Computed values

According to PBE0-D3(BJ)//ωB97X-D3(BJ), gaseous CoCp(CO)(thf) (name: carbonyl(cyclopentadienyl)(tetrahydrofuran)cobalt) (remark: the singlet is spin-contaminated, so the true gap may differ much; a ground state's spin is unsure) has an electronic energy of the singlet relative to the triplet of 0.34 eV.
At the RPBE//rev-vdW-DF2 level, the surface reaction CH2(a) → CH(a) + H(a) on the Si termination of TaSi2(10-12) in the presence of 15.7 preadsorbed Si atoms per nm² (lateral cell area: 1.53 nm²) (remark: the surface itself rearranges; the layer rearranges into a higher form than its reference, and a lower one may exist; an adsorbed state may be short-lived; the layer has a lower arrangement that the search missed; the barrier may be too high, as the path starts above the reactants' lowest state; the layer is metastable; only an estimate, as no saddle converged) shows a reverse activation barrier from the separately adsorbed products of 1.44 eV.
According to rev-vdW-DF2, the band of the antisymmetric Si-C stretch of CH3 bonded to Ru and Si (one mode per cell) at the reacting site before the step SiMe3* → SiMe2* + Me* (earlier: SiMe3(NMe2) dissociates at its bond to NMe2) on bare Ru(0001) surface (A_cell = 1.0 nm²) (remark: not checked against measurements) has an infrared intensity (per cell, field normal to the surface) of 0.0 km/mol.
According to PBEsol ΔSCF on r²SCAN+rVV10 geometries, a C atom (in C8H26N4Zr; bonded to 3 H and N; one of 8 alike) of reacted Zr(NMe2)4 (turned into C8H26N4Zr (with H2 from the slab, on O)) on hydroxylated monoclinic HfO2(-111) slab carrying 2.3 terminal OH groups, 2.3 bridging OH groups and 2.3 H2O molecules per square nanometer of surface (surface concentration Γ = 0.76 nm⁻²) (remark: not checked against measurements; other products may be lower) has a core-level C 1s binding-energy shift (relative to C bonded to 3 H and N in gaseous Zr(NMe2)4, a mean over 8 such atoms) of 0.12 eV.
At the ωB97X-D3(BJ) level, the gas-phase protolysis Ni(CH2CHCH2)Cp + (CH3)3CNH2 → Ni((CH3)3CNH)Cp + CH3CHCH2 shows a reaction entropy at 298 K and 1 bar of 34.2 J/(mol K) and a zero-point contribution to the reaction enthalpy of -6.9 kJ/mol.
At the r2SCAN meta-GGA level, In on P's site near the interface of Al2O3 on In-terminated InP(001) (4.7 Å into the InP from interface 2, the lower cation-terminated (001) face of InP against Al2O3, at a site bonded to 4 In) (remark: one site in one model; includes a wider rearrangement of the stack; not converged with the cell's size; the same calculation in HSE06 missed its lab check) shows a transition level above valence band of InP (+4/+3) of 0.03 eV and a transition level above valence band of InP (+3/+2) of 0.19 eV.
According to r2SCAN meta-GGA, a Zn atom (bonded to 4 O; 3.48 Å from the defect) at an O vacancy holding one H (charge -1; as H on metal; the missing O was bonded to 4 In; nearest metals In at 1.8 Å, In at 1.9 Å, In at 2.1 Å, In at 2.8 Å and Ga at 3.7 Å) in amorphous indium gallium zinc oxide with an atomic ratio of In:Ga:Zn = 5:1:3 (remark: such values missed their lab check; a learned potential made the glass; it may ionize in a larger cell; metals trap two of the electrons, and in HSE06 such forms are almost never as stable as charge +1; the sign means little, as η is near 1) has a quadrupole coupling C_Q of ⁶⁷Zn of -23.1 MHz and a field-gradient asymmetry η of 0.97.
At the LAK on r²SCAN geometries level, an O atom (bonded to 3 In; 3.71 Å from the defect) at an O vacancy with one H 4.2 Å away (charge -1; as H on metal; the missing O was bonded to 1 In and 2 Ga; the metals nearest to the vacant site are Zn at 1.7 Å, In at 1.8 Å, In at 2.3 Å, In at 2.4 Å and Ga at 3.5 Å) in amorphous indium gallium zinc oxide with an atomic ratio of In:Ga:Zn = 4:1:1 (remark: such values missed their lab check; a learned potential made the glass; metals trap two of the electrons, and in HSE06 such forms are almost never as stable as charge +1) shows a quadrupole coupling C_Q of ¹⁷O of 4.99 MHz.